| formula | method | remark | log10 k∞ (s⁻¹) at 200 °C | log10 k∞ (s⁻¹) at 300 °C | log10 k∞ (s⁻¹) at 400 °C |
|---|---|---|---|---|---|
| gas-phase reaction SiF3(StBu) → SiF3(SH) + Me2C=CH2 | transition-state theory on r²SCAN-D4//PBE0-D3(BJ) | not checked against measurements | -3.6 | -0.5 | 1.7 |
| gas-phase reaction GaH2(NEtMe) → GaH2(NHMe) + C2H4 | transition-state theory on PBE0-D3(BJ) | not checked against measurements | -19.2 | -13.5 | -9.4 |
| gas-phase reaction Zr(NMe2)3(OEt) → ZrH(NMe2)3 + MeCHO | transition-state theory on ωB97M-V//PBE0-D3(BJ) | not checked against measurements; the saddle lies below the separated products | -10.0 | -6.0 | -3.1 |
| gas-phase reaction HfCp(NMe2)3 → HfCpH(NMe2)2 + MeN=CH2 | transition-state theory on PBE0-D3(BJ) | not checked against measurements | -9.8 | -5.9 | -3.1 |
| gas-phase reaction Ti(NMe2)3(O2CH) → TiH(NMe2)3 + CO2 | transition-state theory on ωB97M-V//PBE0-D3(BJ) | not checked against measurements | -6.0 | -2.6 | -0.2 |
| gas-phase reaction BiH2(NEt2) → BiH + HNEt2 | transition-state theory on CCSD(T)//PBE0-D3(BJ) | not checked against measurements; the products need a change of spin | -0.9 | 1.6 | 3.3 |
| gas-phase reaction Sn(OEt)2 → SnH(OEt) + MeCHO | transition-state theory on ωB97M-V//PBE0-D3(BJ) | not checked against measurements; the saddle lies below the separated products | -0.8 | 1.7 | 3.5 |
| the gas-phase reaction GeCl3(NMe2) → GeHCl3 + MeN=CH2 | transition-state theory on r²SCAN-D4//PBE0-D3(BJ) | not checked against measurements | -18.6 | -13.0 | -9.1 |
| gas-phase reaction Ti(NEt2)4 → Ti(NHEt)(NEt2)3 + C2H4 | transition-state theory on ωB97M(2)//PBE0-D3(BJ) | not checked against measurements | -16.1 | -11.0 | -7.4 |
| gas-phase reaction Bi(NEtMe)3 → Bi(NHMe)(NEtMe)2 + C2H4 | transition-state theory on ωB97M-V//PBE0-D3(BJ) | not checked against measurements | -15.5 | -10.5 | -7.0 |
| the gas-phase reaction B(OiPr)3 → B(OH)(OiPr)2 + propene | transition-state theory on ωB97M(2)//PBE0-D3(BJ) | not checked against measurements | -15.3 | -10.2 | -6.6 |
| gas-phase reaction TeH(NiPr2) → Te + HNiPr2 | transition-state theory on ωB97M-V//PBE0-D3(BJ) | not checked against measurements; the products need a change of spin | -2.6 | 0.1 | 2.1 |
| gas-phase reaction Mo(O)Et4 → Mo(O)HEt3 + C2H4 | transition-state theory on ωB97M-V | not checked against measurements | 1.9 | 3.8 | 5.1 |
| gas-phase reaction Ga(NEtMe)3 → GaH(NEtMe)2 + MeN=CHMe | transition-state theory on ωB97M-V//PBE0-D3(BJ) | not checked against measurements | -5.3 | -2.1 | 0.1 |
| the gas-phase reaction PH2(OEt) → PH + EtOH | transition-state theory on r²SCAN-D4//PBE0-D3(BJ) | not checked against measurements; the products need a change of spin | -14.6 | -9.7 | -6.2 |
| the gas-phase reaction TaHF4 → TaF3 + HF | transition-state theory on ωB97M(2)//PBE0-D3(BJ) | not checked against measurements; the saddle lies below the separated products | -16.2 | -11.0 | -7.3 |